Simulation summary

Within r2SCAN+D3(BJ), a neutral phosphorus monovacancy (next to 6 Pd and 3 Sc) in ScPdP (P31m) (27-atom supercell, referenced to the pure elements) is found to have an energy of formation of 2.21 eV.
The (001) facet of Ta₅NbMo₆ (Immm) (20.3 Å thick film) was studied in HSE12s, where its computed bandgap equals 0.00 eV.
Within DFT-PBEsol, fluorine incorporated on the oxygen sublattice (site 4 of 8) in ordered Hf₀.₅Ti₀.₅GeO₄ (Cm) (site fraction 1/24) is found to have a computed largest spacing between adjacent energy levels near the Fermi level of 3.098 eV and a computed energy separation between the highest filled and lowest empty states of 0.033 eV.
LiFeSn₂O₆ (C2/c) was studied in r2SCAN+rVV10 (remark: not the ground state; doubtful), where its harmonic average of the effective mass of holes over crystal directions equals 4.026 m_0.
Within hybrid DFT (HSE06), the (001) facet of Au₅Ag₂ (C2/c) (11.2 Å thick film) (remark: doubtful: it includes the strain energy of another functional's geometry) is found to have a surface energy per unit area of 0.96 J m-2.
Chlorine incorporated on the selenium sublattice (site 3 of 7) in ordered In₀.₂₅Ga₀.₇₅Se₀.₈₇₅S₀.₁₂₅ (P3m1) (site fraction 1/21) was studied in PBEsol+D3(BJ) (remark: doubtful: it includes the strain energy of another functional's geometry), where its ΔE_sub equals 0.61 eV.
Silicon incorporated on the phosphorus sublattice (site 7 of 7) in In₄Ga₃P₇ (R3m) (site fraction 1/21) was studied in PET-OMat-S (machine-learned potential), where its ΔE_sub equals 1.63 eV.
A neutral Ca-on-As antisite in Ca3AsP2 (P-62m) (36-atom cell, from the pure elements) was studied in MACE-MPA-0 (machine-learned potential), where its energy of formation equals 3.44 eV.